Calculated properties

Q: What does r²SCAN give for Ga9Ru5Sr2 (I4/mmm)?
A: The maximum ρλ over the transport axes is 33.5 ×10⁻¹⁶ Ω m².

Task: estimate the r²SCAN result for PdSc3Zn2 (P-3m1).
Answer: maximum ρλ over the transport axes 14.4 ×10⁻¹⁶ Ω m²

Q: What does r²SCAN give for AlPd4SrZn2 (R-3m)?
A: The maximum ρλ over the transport axes is 26.4 ×10⁻¹⁶ Ω m².

Task: estimate the r²SCAN result for GaPd12Sb3 (P4/mmm).
Answer: maximum ρλ over the transport axes 30.1 ×10⁻¹⁶ Ω m²

Task: estimate the r²SCAN result for AlCa2Ni3Si4 (P-4m2).
Answer: maximum ρλ over the transport axes 21.0 ×10⁻¹⁶ Ω m²

Task: estimate the r²SCAN result for CoGe2Tb2 (C2/m).
Answer: maximum ρλ over the transport axes 42.3 ×10⁻¹⁶ Ω m²

Task: estimate the r²SCAN result for Ca3Au2Ga7 (R-3m).
Answer: maximum ρλ over the transport axes 20.9 ×10⁻¹⁶ Ω m²

Task: estimate the r²SCAN result for Cu4Ge4Ti3 (Immm).
Answer: maximum ρλ over the transport axes 29.8 ×10⁻¹⁶ Ω m² and current spin polarization -21 %

Q: What does r²SCAN give for HfLa3N4 (Cmmm)?
A: The maximum ρλ over the transport axes is 23.7 ×10⁻¹⁶ Ω m².

Q: What does r²SCAN give for InPd2Th2 (P4/mbm)?
A: The maximum ρλ over the transport axes is 20.5 ×10⁻¹⁶ Ω m².

Q: What does r²SCAN give for Au2YZn (Pnma)?
A: The maximum ρλ over the transport axes is 25.7 ×10⁻¹⁶ Ω m².

Q: What does r²SCAN give for Au4Sc2Zn5 (Fmmm)?
A: The maximum ρλ over the transport axes is 34.9 ×10⁻¹⁶ Ω m².